Calculated properties

crystal	symmetry	case	method	remark	result
PtAl<sub>2</sub>	Fm-3m, No. 225	fluorite-type structure, under a constant hydrostatic pressure of 4 GPa, in tension along [111], other stresses relaxed, stress and strain counted from the hydrostatic state	r²SCAN	past the first instability in r2SCAN	strain enthalpy at 15% tensile strain 121.4 meV/atom; strain enthalpy at 17.5% tensile strain 156.9 meV/atom; strain enthalpy at 20% tensile strain 194.5 meV/atom; strain enthalpy at 22.5% tensile strain 233.8 meV/atom; strain enthalpy at 25% tensile strain 276.0 meV/atom; strain enthalpy at 27.5% tensile strain 320.4 meV/atom
reaction Ni(CH2CHCH2)(Cp)* → Ni(Cp)* + CH2CHCH2* on Ni-terminated δ-Ni2Si(100) (axes b < a < c) precovered with 4.8 I per nm²	-	1.05 nm² cell	harmonic transition-state theory on optB88-vdW//rev-vdW-DF2	the same calculation in rev-vdW-DF2 missed its lab check on clean surfaces' barriers; a lower path may have been missed; DFT didn't follow the whole path; may be too fast, as any rise to the separated fragments isn't counted	log10 of the forward rate constant in s⁻¹ at 200 °C -0.4; log10 of the forward rate constant in s⁻¹ at 300 °C 1.8; log10 of the forward rate constant in s⁻¹ at 400 °C 3.3; log10 of the reactive sticking coefficient at 300 °C, neglecting site blocking by the layer -7.1
AuAl<sub>2</sub>	Fm-3m, No. 225	Ti<sub>Au</sub>	r²SCAN	not checked against measurements	dissolution energy of Ti with elemental bulk Ti and Au as reference states 3.66 eV
clean (110) facet of RuO<sub>2</sub>	-	ordered monolayer of the phosphonic acid C12H27O3P (R-PO(OH)2 → RPO3H* + H*, R = dodecyl, H* on a surface anion), 3.4 molecules per nm², 2 per cell	optB88-vdW on rev-vdW-DF2 geometries	not checked against measurements; r2SCAN+rVV10's magnetism here may be an artefact; noisy by about 0.05 eV	WF of the uncoated surface 5.76 eV
gas-phase oxygen transfer MoCp(CO)(NO) + N2O → MoOCp(CO)(NO) + N2	-	-	ωB97X-D3(BJ) (ωB97X-V for some structures)	-	reaction entropy ΔS<sub>r</sub> (298 K, 1 bar) 3.1 J/(mol K); change in zero-point energy on reaction -8.7 kJ mol⁻¹
Cu	Fm-3m, No. 225	randomly distributed Ge_Cu substitutional defects, 5.8 per 100 lattice sites	GGA-PBEsol	-	shortest Ge–Ge distance 2.75 Å; smallest separation between any germanium atom and its nearest copper neighbour 2.46 Å; shortest Cu–Cu distance 2.47 Å
AbC AcB-stacked antiparallel bilayer CaI<sub>2</sub>	-	sites lettered from the bottom, anions in capitals	HSE06-D3(BJ) on r²SCAN+rVV10 geometries	not checked against measurements	dipole potential step (upper vacuum relative to lower vacuum) -8.8 mV
GaAlAs<sub>2</sub> (space group P-4m2) in which C replaces 3.12% of the As atoms (6.8×10²⁰ cm⁻³)	-	ordered alloy, periodic array of neutral dopants, at the undoped r2SCAN lattice, no spin-orbit coupling	LAK on r²SCAN geometries	the same calculation in HSE06 missed its lab check	computed bandgap shift of the undoped host with the same number of holes and a uniform compensating background 0.009 eV; blue shift of the absorption edge of the undoped host at the same hole concentration in jellium 0.226 eV; optical effective mass of the undoped host with the same number of holes in a jellium background 0.500 m_0; unscreened plasma frequency ħω_p (undoped host, same hole density, compensating jellium) 1.37 eV
ZrSiO4	I41/amd	Al on Si's site next to F on O's site, charge -1, spin 1/2, about Cs symmetry, nucleus: O with 1 Si at 1.61 Å and 2 Zr at 2.16 to 2.19 Å, 2.16 Å from the atom with the most spin	PBEsol on HSE06 geometries	the sign means little, as η is near 1	¹⁷O NQCC -2.51 MHz
amorphous indium zinc oxide with an atomic In:Zn ratio of 5:1	-	O atom (bonded to 1 In and 3 Zn; to 2 In and 2 Zn without the defect; 2.79 Å from the defect) at an O vacancy holding two H (charge 0; as two H on metals; the missing O was bonded to 3 In; nearest metals In at 2.0 Å, In at 2.1 Å, In at 2.2 Å, In at 3.3 Å and Zn at 3.3 Å)	r²SCAN	such values missed their lab check; a learned potential made the glass	C_Q(¹⁷O) -2.08 MHz; quadrupolar asymmetry parameter η<sub>Q</sub> 0.55
rutile SnO<sub>2</sub>	-	Si<sub>Sn</sub>, charge 0, D2h symmetry, local vibrational mode: the highest of 3, mostly of atoms other than the defect's Si, in a phonon gap	HSE06 at r²SCAN's lattice	its lab check passed, but had no case like this	wave number within the harmonic approximation 421 1/cm
NiSi<sub>2</sub>	Fm-3m, No. 225	cleavage fracture on (100) planes, fluorite-type structure, cut between atomic planes 1.35 Å apart, with Si outermost on one side and Ni on the other	r²SCAN	-	surface broken bond density D<sub>b</sub> 41.4 per nm²; constrained (uniaxial-strain) modulus M normal to the plane 205 GPa
AlSb	F-43m	in shear on (111) along [-1-12], other stresses relaxed	r²SCAN	-	ΔV/V<sub>0</sub> at shear strain γ = 1.4% 0.0 %; ΔV/V<sub>0</sub> at shear strain γ = 3.5% 0.0 %; ΔV/V<sub>0</sub> at shear strain γ = 7% -0.1 %; ΔV/V<sub>0</sub> at shear strain γ = 10.5% -0.2 %; ΔV/V<sub>0</sub> at shear strain γ = 14% -0.3 %; ΔV/V<sub>0</sub> at shear strain γ = 17.5% -0.5 %
4H-SiC	-	Mg<sub>Si</sub>-Mg<sub>Si</sub> pair, 4H polytype, charge 0, spin 2, on the hexagonal site of Si and the quasi-cubic site of Si, about C1 symmetry, nucleus: C with 3 Si at 1.84 to 1.86 Å and 1 Mg at 2.15 Å, 3.47 Å from the atom with the most spin, mean of 3 alike	r²SCAN on HSE06 geometries	a state with opposed spins is lower; the ground state is unsure	site spin magnetisation (Voronoi-cell integration) 0.457 electrons
one Ag atom adsorbed on the Rh(111) slab with an applied equibiaxial tensile strain of 1.5%	-	-	GGA-PBEsol	-	nearest-neighbour distance to Rh at the preferred adsorption site 2.68 Å; height above the topmost atom of the clean surface at the most stable adsorption site 2.15 Å; QTAIM (Bader) charge at the minimum-energy site 0.11 e; absolute Hirshfeld spin moment of the adatom at its most stable site 0.00 μB; E<sub>hcp</sub> − E<sub>fcc</sub> 0.030 eV
acetylacetone (enol) adsorbed on hydroxylated monoclinic ZrO2(-111), with 2.3 terminal OH, 2.3 bridging OH and 2.3 H2O per nm²	-	coverage 0.75 per nm², reacted: split into C5H7O2 (on Zr) and H (on O), 1 O-H bond opened	r²SCAN+rVV10	not checked against measurements; other products may be lower	adsorption energy with surface reaction, referenced to the gas-phase molecule (exothermic negative) -1.47 eV
hydrogen-passivated germanium (110) surface outside the reaction site	-	reaction I* + H* → HI(g) (recombinative desorption) at two bonded surface atoms (Ge-I and Ge-H), 1.36 nm² cell	transition-state theory on rev-vdW-DF2//r²SCAN+rVV10	r2SCAN+rVV10 missed its lab check on barriers; the products lie above the transition state	log10(k/s⁻¹) at 300 °C -0.8; log10(k/s⁻¹) at 400 °C 1.3; log10(k/s⁻¹) at 500 °C 2.9
CdS	F-43m, No. 216	cleavage fracture on (110) planes, cut between atomic planes 2.08 Å apart, with Cd and S outermost on both sides	r²SCAN	on a k-mesh that may miss the band edges	computed E<sub>g</sub> in the large-separation limit of rigid cleavage 1.48 eV
GaAs	-	Ti<sub>i</sub>, charge +1, spin 3/2, about Td symmetry, nucleus: Ga with 4 As at 2.45 to 2.46 Å, 8.39 Å from the atom with the most spin, mean of 24 alike	HSE	the isotropic part lacks core polarization	isotropic hyperfine parameter a(⁶⁹Ga) 1.58 MHz; dipolar hyperfine coupling T(⁶⁹Ga) (A∥ = A<sub>iso</sub> + 2T) 0.10 MHz
amorphous In-Ga-Zn oxide (In:Ga:Zn = 1:2:1)	-	Ga atom (bonded to 5 O; to 4 O without the defect; 3.02 Å from the defect) at an O vacancy with one H 3.9 Å away (charge -1; as H on metal; the missing O was bonded to 1 In and 2 Ga; the metals nearest to the vacant site are In at 1.4 Å, Ga at 1.7 Å, Zn at 2.2 Å, Ga at 2.8 Å and Zn at 3.6 Å)	HSE06 on r²SCAN geometries	such values missed their lab check; a learned potential made the glass; metals trap two of the electrons, and in HSE06 such forms are almost never as stable as charge +1	C_Q(⁷¹Ga) -13.1 MHz
amorphous indium gallium oxide with an atomic In:Ga ratio of 1:1	-	O atom (bonded to 2 In and 1 Ga at 1.80 to 2.18 Å), defect-free, quenched sample 5	r²SCAN with semicore states	such values missed their lab check; a learned potential made the glass	C_Q(¹⁷O) 4.51 MHz
loss of N(CH<sub>3</sub>)<sub>2</sub> from cyclopentadienyl Al(N(CH<sub>3</sub>)<sub>2</sub>)2(Cp)* to give Al(N(CH<sub>3</sub>)<sub>2</sub>)(Cp)* and N(CH<sub>3</sub>)<sub>2</sub>* on the Al termination of NiAl(100)	-	-	RPBE//rev-vdW-DF2	an adsorbate's ring lies on the surface, and has nearly left its metal	activation barrier relative to the adsorbed reactant 0.75 eV
CHCC(ads) → CCC(ads) + H(ads) on Al/Cu-terminated θ-CuAl<sub>2</sub>(101)	-	-	RPBE//rev-vdW-DF2	not checked against measurements; the surface itself rearranges	energy change of the surface reaction, each species adsorbed on its own 0.70 eV
AlMe2(OiPr) adsorbed on amorphous HfO2 with 6.7 F per nm²	-	coverage 0.84 per nm², intact	r²SCAN+rVV10	one small patch, and a learned potential made the glass; the surface is metastable, as it has a lower form	shortest bond from adsorbate O to surface Hf 2.13 Å; shortest bond from adsorbate Al to surface O 1.87 Å; largest adsorption-induced change in Al-O bond length 0.139 Å; largest adsorption-induced change in C-O bond length 0.031 Å; largest adsorption-induced change in Al-C bond length 0.029 Å